Relaxed structures from a DFT study of Cr on Al's site at the threading edge (a-type) dislocation in AlN (P63mc)

They can include metastable forms and reference structures, such as a clean host or a free molecule. Learned potentials proposed many of the starting structures, and made any amorphous part.

The defect in the dipole's cell (Al339CrN340, charge +1, net moment 2 μB), relaxed in r2SCAN:
680
Lattice="26.4386 0 -0.0002 1.6211 26.9622 -0.0001 0 0 9.9566" pbc="T T T"
Al 21.045 19.142 0.009
Al 26.322 19.265 0.005
Al 23.828 21.838 0.03
N 23.658 18.849 1.601
N 9 9.057 1.82
N 18.887 0.22 1.903
N 22.157 0.17 1.903
N 25.44 0.231 1.903
N 2.329 0.388 1.901
N 15.584 0.376 1.901
N 5.662 0.565 1.901
N 8.966 0.649 1.902
N 12.264 0.563 1.902
N 20.548 2.836 1.897
N 23.784 2.831 1.896
N 0.61 2.911 1.898
N 17.3 2.923 1.898
N 3.926 3.071 1.899
N 14.004 3.088 1.9
N 7.292 3.282 1.902
N 10.649 3.295 1.903
N 18.995 5.536 1.893
N 22.177 5.485 1.891
N 25.365 5.512 1.892
N 2.148 5.622 1.897
N 15.788 5.661 1.898
N 5.44 5.831 1.904
N 12.505 5.874 1.906
N 8.989 6.241 1.931
N 20.663 8.2 1.882
N 23.727 8.18 1.882
N 17.623 8.312 1.883
N 26.784 8.257 1.882
N 3.349 8.434 1.879
N 14.641 8.496 1.879
N 6.229 8.721 1.856
N 11.777 8.772 1.855
N 22.208 10.886 1.873
N 25.195 10.921 1.873
N 19.232 10.985 1.876
N 1.708 11.091 1.875
N 16.297 11.18 1.878
N 4.61 11.348 1.871
N 13.395 11.407 1.871
N 7.501 11.611 1.857
N 10.496 11.631 1.856
N 20.75 13.64 1.866
N 23.695 13.58 1.862
N 26.62 13.739 1.869
N 17.846 13.867 1.878
N 3.08 14.002 1.876
N 14.93 14.076 1.877
N 6.004 14.227 1.871
N 8.999 14.313 1.868
N 11.997 14.259 1.871
N 22.24 16.248 1.851
N 25.12 16.348 1.859
N 19.392 16.543 1.875
N 1.546 16.66 1.878
N 16.473 16.754 1.88
N 4.485 16.869 1.878
N 13.518 16.915 1.878
N 7.485 16.981 1.876
N 10.511 16.995 1.877
N 21.027 19.223 1.888
N 26.353 19.306 1.883
N 18.127 19.414 1.88
N 2.861 19.498 1.881
N 5.902 19.621 1.884
N 15.128 19.561 1.884
N 8.985 19.674 1.884
N 12.071 19.653 1.884
N 23.791 21.751 1.941
N 20.294 21.932 1.9
N 27.265 22.004 1.906
N 16.986 22.127 1.9
N 4.124 22.184 1.898
N 7.356 22.293 1.894
N 10.559 22.32 1.893
N 13.758 22.263 1.895
N 22.119 24.472 1.913
N 25.437 24.494 1.911
N 18.786 24.633 1.905
N 2.351 24.678 1.904
N 5.671 24.849 1.899
N 15.475 24.821 1.901
N 8.949 24.948 1.898
N 12.204 24.939 1.899
Al 22.26 17.982 2.431
Al 25.106 18.098 2.447
Al 18.908 2.032 2.477
Al 22.164 1.982 2.477
Al 25.429 2.039 2.477
Al 2.297 2.187 2.477
Al 15.621 2.181 2.477
Al 5.638 2.37 2.477
Al 12.295 2.374 2.477
Al 8.971 2.467 2.477
Al 20.574 4.636 2.477
Al 23.776 4.631 2.477
Al 0.559 4.708 2.478
Al 17.364 4.724 2.478
Al 3.83 4.862 2.48
Al 14.107 4.884 2.48
Al 7.184 5.072 2.502
Al 10.748 5.095 2.497
Al 19.106 7.333 2.48
Al 22.189 7.28 2.478
Al 25.282 7.307 2.479
Al 1.915 7.414 2.482
Al 16.057 7.456 2.482
Al 4.919 7.6 2.484
Al 13.077 7.642 2.483
Al 7.757 7.909 2.487
Al 10.268 7.944 2.492
Al 20.692 9.989 2.478
Al 23.712 9.966 2.477
Al 26.722 10.047 2.478
Al 17.704 10.108 2.479
Al 3.244 10.229 2.477
Al 14.765 10.297 2.477
Al 6.145 10.5 2.472
Al 11.869 10.546 2.473
Al 9.004 10.757 2.47
Al 22.207 12.658 2.474
Al 25.199 12.694 2.475
Al 19.237 12.768 2.476
Al 1.708 12.878 2.475
Al 16.319 12.979 2.476
Al 4.613 13.136 2.474
Al 13.407 13.194 2.474
Al 7.524 13.363 2.476
Al 10.486 13.381 2.476
Al 23.704 15.327 2.475
Al 20.736 15.4 2.476
Al 26.643 15.508 2.474
Al 17.859 15.662 2.477
Al 3.086 15.793 2.477
Al 14.943 15.869 2.477
Al 6.017 16.001 2.477
Al 11.993 16.034 2.477
Al 9.002 16.083 2.477
Al 19.489 18.333 2.481
Al 1.466 18.45 2.482
Al 16.572 18.548 2.478
Al 4.422 18.653 2.478
Al 13.571 18.7 2.477
Al 7.459 18.761 2.477
Al 10.522 18.776 2.476
Al 21.853 20.915 2.464
Al 25.686 21.023 2.465
Al 18.543 21.173 2.471
Al 2.552 21.264 2.473
Al 15.321 21.342 2.474
Al 5.777 21.402 2.475
Al 12.139 21.438 2.475
Al 8.966 21.459 2.475
Al 23.78 23.609 2.478
Al 20.406 23.734 2.477
Al 27.164 23.797 2.478
Al 17.079 23.92 2.477
Al 4.055 23.972 2.477
Al 7.333 24.084 2.476
Al 10.573 24.113 2.476
Al 13.809 24.056 2.476
Al 22.135 26.304 2.478
Al 25.427 26.322 2.477
Al 18.823 26.442 2.477
Al 2.319 26.478 2.478
Al 5.65 26.647 2.476
Al 15.508 26.624 2.476
Al 12.219 26.743 2.476
Al 8.95 26.75 2.476
N 7.724 7.825 4.342
N 10.297 7.845 4.343
N 9.007 10.727 4.328
N 23.709 15.318 4.346
N 22.272 17.967 4.291
N 25.066 18.097 4.313
N 18.907 2.049 4.388
N 22.165 1.998 4.388
N 25.431 2.062 4.387
N 2.299 2.215 4.388
N 15.62 2.202 4.389
N 5.643 2.399 4.392
N 12.292 2.397 4.393
N 8.972 2.49 4.393
N 20.576 4.647 4.381
N 23.775 4.644 4.381
N 0.556 4.726 4.382
N 17.369 4.736 4.383
N 3.826 4.884 4.386
N 14.114 4.901 4.388
N 7.205 5.109 4.394
N 10.738 5.122 4.395
N 19.112 7.33 4.372
N 22.19 7.282 4.371
N 25.277 7.309 4.371
N 1.901 7.409 4.369
N 16.074 7.444 4.37
N 4.888 7.577 4.363
N 13.111 7.613 4.363
N 20.69 9.981 4.365
N 23.713 9.962 4.365
N 26.726 10.038 4.365
N 17.7 10.092 4.367
N 3.249 10.213 4.364
N 14.762 10.275 4.366
N 6.15 10.473 4.354
N 11.867 10.516 4.354
N 22.205 12.651 4.358
N 25.208 12.686 4.359
N 19.227 12.752 4.362
N 1.721 12.863 4.363
N 16.308 12.957 4.366
N 4.627 13.116 4.362
N 13.396 13.172 4.363
N 7.533 13.344 4.352
N 10.481 13.362 4.352
N 20.731 15.387 4.352
N 26.648 15.5 4.355
N 17.851 15.638 4.365
N 3.093 15.776 4.366
N 14.936 15.851 4.368
N 6.023 15.988 4.364
N 11.988 16.021 4.364
N 9.003 16.073 4.362
N 19.494 18.299 4.359
N 1.444 18.433 4.369
N 16.581 18.534 4.374
N 4.411 18.646 4.374
N 13.575 18.694 4.374
N 7.455 18.76 4.373
N 10.522 18.774 4.372
N 21.945 20.866 4.42
N 25.638 21.02 4.408
N 18.584 21.175 4.402
N 2.526 21.273 4.396
N 15.338 21.349 4.389
N 5.767 21.413 4.386
N 12.145 21.447 4.383
N 8.964 21.47 4.382
N 23.786 23.635 4.399
N 20.418 23.735 4.399
N 27.159 23.816 4.396
N 17.087 23.936 4.393
N 4.051 23.995 4.391
N 7.332 24.104 4.387
N 10.574 24.13 4.386
N 13.813 24.073 4.388
N 22.134 26.319 4.395
N 25.431 26.345 4.393
N 2.321 26.506 4.391
N 18.824 26.46 4.393
N 15.507 26.647 4.391
N 5.653 26.675 4.39
N 8.952 26.774 4.389
N 12.219 26.765 4.39
Al 5.43 5.841 4.941
Al 12.52 5.88 4.938
Al 8.995 6.298 4.862
Al 9.003 8.997 4.94
Al 22.159 0.201 4.968
Al 18.882 0.251 4.967
Al 25.449 0.268 4.966
Al 2.336 0.424 4.966
Al 15.578 0.405 4.966
Al 5.667 0.594 4.964
Al 12.26 0.588 4.963
Al 8.967 0.672 4.962
Al 0.613 2.94 4.963
Al 17.298 2.947 4.963
Al 20.548 2.858 4.964
Al 23.787 2.856 4.964
Al 3.928 3.101 4.961
Al 14.003 3.113 4.96
Al 7.294 3.312 4.954
Al 10.648 3.321 4.954
Al 18.999 5.546 4.961
Al 22.177 5.497 4.962
Al 25.362 5.526 4.961
Al 2.14 5.635 4.957
Al 15.798 5.669 4.956
Al 20.663 8.196 4.964
Al 23.727 8.178 4.964
Al 17.625 8.302 4.965
Al 26.782 8.252 4.964
Al 3.345 8.42 4.964
Al 14.647 8.477 4.964
Al 6.235 8.687 4.955
Al 11.773 8.732 4.955
Al 22.206 10.874 4.966
Al 25.202 10.908 4.966
Al 19.223 10.967 4.966
Al 1.72 11.072 4.965
Al 16.286 11.155 4.964
Al 4.626 11.322 4.962
Al 13.383 11.38 4.963
Al 7.516 11.58 4.96
Al 10.487 11.6 4.96
Al 20.74 13.619 4.967
Al 23.698 13.559 4.966
Al 26.637 13.716 4.966
Al 17.828 13.837 4.965
Al 3.102 13.976 4.964
Al 14.914 14.051 4.965
Al 6.023 14.204 4.964
Al 11.985 14.238 4.965
Al 9.002 14.296 4.963
Al 22.236 16.231 4.953
Al 25.127 16.324 4.956
Al 19.373 16.505 4.968
Al 1.563 16.631 4.969
Al 16.462 16.73 4.969
Al 4.498 16.85 4.969
Al 13.509 16.898 4.969
Al 7.49 16.969 4.967
Al 10.509 16.984 4.967
Al 21.026 19.15 4.958
Al 26.329 19.275 4.968
Al 18.138 19.389 4.98
Al 2.848 19.485 4.978
Al 5.899 19.619 4.972
Al 15.132 19.552 4.973
Al 8.985 19.675 4.969
Al 12.072 19.65 4.97
Al 23.846 21.843 4.995
Al 20.301 21.948 5.004
Al 27.273 22.034 4.986
Al 16.989 22.143 4.975
Al 4.126 22.205 4.973
Al 7.358 22.309 4.969
Al 10.56 22.333 4.968
Al 13.759 22.276 4.97
Al 22.116 24.51 4.973
Al 25.452 24.543 4.973
Al 2.361 24.714 4.971
Al 18.781 24.661 4.973
Al 15.47 24.845 4.969
Al 5.677 24.878 4.968
Al 8.952 24.97 4.966
Al 12.202 24.96 4.966
Al 23.619 18.86 5.063
N 6.229 8.721 6.834
N 11.777 8.772 6.833
N 9 9.057 6.798
N 4.61 11.348 6.849
N 13.394 11.406 6.849
N 7.501 11.611 6.835
N 10.496 11.63 6.834
N 20.751 13.643 6.846
N 23.694 13.585 6.841
N 26.618 13.745 6.849
N 6.004 14.226 6.849
N 8.999 14.313 6.846
N 11.997 14.259 6.849
N 22.24 16.264 6.817
N 25.114 16.368 6.827
N 20.99 19.184 6.829
N 26.349 19.299 6.846
N 18.888 0.222 6.881
N 22.158 0.173 6.881
N 25.442 0.235 6.881
N 2.329 0.388 6.879
N 15.586 0.374 6.881
N 5.662 0.565 6.879
N 8.967 0.649 6.88
N 12.265 0.562 6.88
N 20.548 2.837 6.875
N 23.785 2.833 6.875
N 0.611 2.913 6.876
N 17.3 2.923 6.876
N 3.926 3.071 6.877
N 14.005 3.087 6.878
N 7.292 3.282 6.88
N 10.649 3.295 6.881
N 18.995 5.536 6.871
N 22.177 5.486 6.869
N 25.365 5.513 6.87
N 2.148 5.623 6.875
N 15.788 5.661 6.876
N 5.44 5.832 6.883
N 12.506 5.873 6.884
N 8.989 6.241 6.909
N 20.663 8.201 6.861
N 23.727 8.18 6.86
N 17.623 8.312 6.862
N 26.784 8.258 6.86
N 3.348 8.435 6.857
N 14.64 8.496 6.858
N 22.208 10.888 6.851
N 25.195 10.923 6.851
N 19.232 10.986 6.854
N 1.707 11.093 6.854
N 16.296 11.178 6.856
N 17.844 13.863 6.856
N 3.08 14.002 6.854
N 14.929 14.076 6.855
N 19.383 16.534 6.855
N 1.546 16.657 6.856
N 16.471 16.752 6.859
N 4.485 16.868 6.856
N 13.516 16.915 6.857
N 7.484 16.98 6.855
N 10.51 16.995 6.855
N 23.61 19.048 6.856
N 18.116 19.41 6.864
N 2.858 19.496 6.864
N 5.9 19.62 6.863
N 15.124 19.561 6.863
N 8.984 19.674 6.862
N 12.07 19.653 6.862
N 23.828 21.806 6.892
N 20.335 21.904 6.906
N 27.258 22 6.893
N 16.994 22.123 6.881
N 4.122 22.183 6.877
N 7.356 22.293 6.872
N 10.559 22.32 6.871
N 13.76 22.262 6.874
N 22.124 24.48 6.89
N 25.442 24.508 6.89
N 18.795 24.625 6.887
N 2.35 24.677 6.883
N 5.671 24.849 6.878
N 15.478 24.819 6.88
N 8.949 24.948 6.877
N 12.205 24.939 6.877
Al 9.004 10.757 7.449
Al 23.702 15.337 7.444
Al 22.252 17.995 7.426
Al 25.063 18.124 7.423
Al 22.01 20.797 7.369
Al 25.651 21.007 7.423
Al 18.568 21.165 7.442
Al 18.907 2.032 7.455
Al 22.164 1.983 7.455
Al 25.43 2.041 7.456
Al 2.297 2.187 7.456
Al 15.622 2.18 7.455
Al 5.638 2.37 7.456
Al 12.296 2.373 7.455
Al 8.971 2.467 7.455
Al 20.574 4.637 7.455
Al 23.776 4.632 7.455
Al 0.559 4.709 7.456
Al 17.364 4.724 7.456
Al 3.83 4.862 7.459
Al 14.107 4.884 7.458
Al 7.184 5.072 7.481
Al 10.748 5.095 7.475
Al 19.106 7.333 7.458
Al 22.189 7.281 7.457
Al 25.282 7.308 7.457
Al 1.914 7.414 7.46
Al 16.057 7.456 7.46
Al 4.919 7.6 7.462
Al 13.077 7.641 7.461
Al 7.756 7.909 7.465
Al 10.267 7.943 7.47
Al 20.692 9.989 7.456
Al 23.712 9.967 7.455
Al 26.721 10.048 7.456
Al 17.704 10.108 7.457
Al 3.244 10.231 7.455
Al 14.764 10.297 7.455
Al 6.145 10.5 7.45
Al 11.869 10.546 7.451
Al 22.207 12.66 7.452
Al 25.198 12.697 7.452
Al 19.237 12.769 7.454
Al 1.706 12.881 7.453
Al 16.318 12.977 7.454
Al 4.612 13.136 7.452
Al 13.406 13.194 7.453
Al 7.523 13.362 7.454
Al 10.486 13.381 7.454
Al 20.741 15.406 7.45
Al 26.631 15.519 7.451
Al 17.856 15.657 7.455
Al 3.084 15.792 7.455
Al 14.942 15.868 7.455
Al 6.016 16 7.456
Al 11.993 16.033 7.455
Al 9.002 16.083 7.455
Al 19.482 18.324 7.45
Al 1.452 18.449 7.452
Al 16.567 18.546 7.457
Al 4.419 18.652 7.457
Al 13.569 18.7 7.455
Al 7.458 18.761 7.455
Al 10.521 18.776 7.455
Al 2.545 21.262 7.45
Al 15.326 21.341 7.451
Al 5.776 21.401 7.453
Al 12.14 21.438 7.453
Al 8.966 21.459 7.453
Al 23.786 23.623 7.452
Al 20.425 23.712 7.452
Al 27.16 23.795 7.456
Al 17.085 23.916 7.454
Al 4.054 23.971 7.455
Al 7.332 24.083 7.454
Al 10.573 24.112 7.454
Al 13.811 24.055 7.454
Al 22.134 26.306 7.455
Al 25.43 26.328 7.456
Al 18.827 26.437 7.454
Al 2.319 26.478 7.456
Al 5.65 26.646 7.455
Al 15.509 26.622 7.454
Al 12.22 26.743 7.454
Al 8.95 26.75 7.454
N 19.112 7.33 9.35
N 22.189 7.282 9.35
N 25.277 7.308 9.349
N 1.901 7.408 9.347
N 16.074 7.444 9.348
N 4.888 7.577 9.341
N 13.111 7.613 9.342
N 7.724 7.825 9.32
N 10.297 7.845 9.321
N 20.69 9.98 9.343
N 23.713 9.96 9.343
N 26.727 10.037 9.343
N 17.7 10.093 9.345
N 3.25 10.213 9.343
N 14.762 10.275 9.344
N 6.15 10.473 9.333
N 11.867 10.516 9.332
N 9.007 10.727 9.306
N 22.205 12.647 9.336
N 25.209 12.682 9.336
N 19.227 12.754 9.34
N 1.721 12.863 9.341
N 16.308 12.957 9.345
N 4.626 13.116 9.341
N 13.396 13.173 9.341
N 7.533 13.344 9.33
N 10.481 13.362 9.33
N 23.708 15.307 9.319
N 20.742 15.391 9.329
N 26.639 15.5 9.335
N 17.855 15.639 9.346
N 3.09 15.776 9.345
N 14.938 15.851 9.347
N 6.022 15.988 9.342
N 11.988 16.021 9.342
N 9.002 16.073 9.34
N 22.283 17.945 9.3
N 25.053 18.067 9.302
N 19.517 18.301 9.343
N 1.428 18.429 9.347
N 18.907 2.049 9.367
N 22.165 1.998 9.366
N 25.431 2.061 9.366
N 2.298 2.214 9.366
N 15.621 2.202 9.367
N 5.643 2.398 9.37
N 12.293 2.397 9.371
N 8.972 2.49 9.371
N 20.576 4.647 9.359
N 23.775 4.644 9.359
N 0.556 4.725 9.36
N 17.369 4.735 9.361
N 3.826 4.884 9.365
N 14.114 4.901 9.366
N 7.205 5.109 9.372
N 10.738 5.122 9.373
N 16.588 18.533 9.354
N 4.406 18.645 9.352
N 13.577 18.694 9.353
N 7.454 18.76 9.351
N 10.522 18.774 9.351
N 22.044 20.794 9.382
N 25.61 20.991 9.391
N 18.588 21.17 9.376
N 2.523 21.269 9.373
N 15.34 21.347 9.366
N 5.766 21.412 9.364
N 12.145 21.446 9.361
N 8.964 21.469 9.36
N 23.784 23.629 9.387
N 20.426 23.73 9.375
N 27.154 23.81 9.374
N 17.088 23.935 9.371
N 4.05 23.993 9.369
N 7.331 24.103 9.365
N 10.574 24.13 9.364
N 13.813 24.072 9.366
N 22.134 26.318 9.374
N 25.43 26.343 9.374
N 2.319 26.504 9.369
N 18.826 26.459 9.37
N 15.507 26.646 9.369
N 5.652 26.674 9.368
N 8.952 26.774 9.368
N 12.219 26.765 9.368
Al 8.995 6.298 9.84
Cr 23.623 19.109 9.847
Al 22.158 0.2 9.945
Al 18.882 0.251 9.945
Al 25.448 0.267 9.945
Al 2.335 0.423 9.944
Al 15.578 0.405 9.943
Al 5.667 0.594 9.942
Al 12.26 0.588 9.941
Al 8.967 0.672 9.94
Al 0.613 2.94 9.941
Al 17.298 2.946 9.941
Al 20.548 2.858 9.943
Al 23.786 2.855 9.943
Al 3.928 3.101 9.939
Al 14.003 3.112 9.938
Al 7.294 3.312 9.932
Al 10.648 3.321 9.932
Al 18.999 5.545 9.939
Al 22.177 5.496 9.94
Al 25.363 5.525 9.939
Al 2.14 5.635 9.935
Al 15.798 5.669 9.934
Al 5.43 5.841 9.919
Al 12.52 5.88 9.917
Al 20.663 8.196 9.942
Al 23.727 8.177 9.942
Al 17.625 8.302 9.943
Al 26.783 8.251 9.942
Al 3.345 8.42 9.942
Al 14.647 8.477 9.942
Al 6.235 8.687 9.933
Al 11.773 8.732 9.933
Al 9.003 8.997 9.919
Al 22.205 10.872 9.944
Al 25.202 10.905 9.944
Al 19.224 10.968 9.944
Al 1.72 11.071 9.943
Al 16.286 11.156 9.943
Al 4.626 11.322 9.94
Al 13.383 11.38 9.941
Al 7.516 11.58 9.938
Al 10.487 11.6 9.938
Al 20.741 13.619 9.943
Al 23.699 13.552 9.943
Al 26.636 13.715 9.942
Al 17.829 13.838 9.944
Al 3.101 13.975 9.942
Al 14.914 14.051 9.944
Al 6.023 14.204 9.943
Al 11.985 14.238 9.943
Al 9.002 14.296 9.941
Al 25.111 16.313 9.947
Al 19.382 16.503 9.944
Al 1.557 16.627 9.946
Al 16.465 16.729 9.948
Al 4.496 16.849 9.947
Al 13.51 16.898 9.947
Al 7.489 16.969 9.946
Al 10.509 16.984 9.945
Al 5.896 19.618 9.95
Al 8.984 19.674 9.947
Al 12.073 19.65 9.948
Al 20.287 21.945 9.946
Al 16.988 22.142 9.95
Al 7.357 22.308 9.947
Al 10.56 22.333 9.946
Al 13.76 22.275 9.947
Al 2.359 24.712 9.949
Al 18.78 24.66 9.947
Al 15.47 24.845 9.946
Al 5.676 24.877 9.946
Al 8.951 24.97 9.944
Al 12.203 24.959 9.944
Al 22.253 16.218 9.951
Al 18.147 19.387 9.952
Al 2.842 19.482 9.952
Al 15.136 19.551 9.951
Al 27.271 22.027 9.955
Al 4.125 22.203 9.95
Al 22.117 24.51 9.951
Al 25.45 24.54 9.951
